Computed values

| Formula | Case | Method | Remark | Result |
|---|---|---|---|---|
| a-InGaZnO₄ at a low density of 5.53 g/cm³ | In atom (bonded to 4 O; 3.44 Å from the defect) at an O vacancy holding two H (charge +2; as one H on metal and a hydroxyl; the missing O was bonded to 1 In, 1 Ga and 1 Zn; nearest metals Zn at 1.9 Å, In at 2.1 Å, Ga at 2.7 Å, Zn at 3.4 Å and Zn at 3.4 Å) | DFT (r2SCAN) | such values missed their lab check, which had only other elements; a learned potential made the glass | ¹¹⁵In quadrupole coupling C_Q (eQV_zz/h) 324 MHz; EFG asymmetry parameter η 0.28 |
| In-Ga-Zn oxide (amorphous, 2:1:1 metal atomic ratio) | In atom (bonded to 5 O; 3.18 Å from the defect) at interstitial H (charge +1; as a hydroxyl; nearest metals Zn at 2.3 Å, In at 2.6 Å, In at 2.7 Å, In at 2.9 Å and In at 2.9 Å) | DFT (r2SCAN) | such values missed their lab check, which had only other elements; a learned potential made the glass | ¹¹⁵In quadrupole coupling C_Q (eQV_zz/h) 208 MHz; EFG asymmetry parameter η 0.41 |
| non-crystalline In₂O₃ | In atom (bonded to 5 O at 2.08 to 2.21 Å) (the 3rd highest in coupling of 3 such), undefected host, quenched structure no. 1 | LAK on r²SCAN geometries | such values missed their lab check, which had only other elements; a learned potential made the glass | ¹¹⁵In quadrupole coupling C_Q (eQV_zz/h) -187 MHz |